rhombohedral Na5AuSb2 in R-3m, #166 by HSE06 -> theoretical minimum direct band gap 1.33 eV
Sr2MgGe2O7 melilite by PBE0 -> theoretical minimum direct band gap 6.33 eV, mass per unit volume 4.25 g cm⁻³
cubic BHS in P213, #198 by HSE06 -> theoretical minimum direct band gap 4.72 eV
VO(OH) in Pc by r²SCAN+U+rVV10 -> theoretical minimum direct band gap 1.08 eV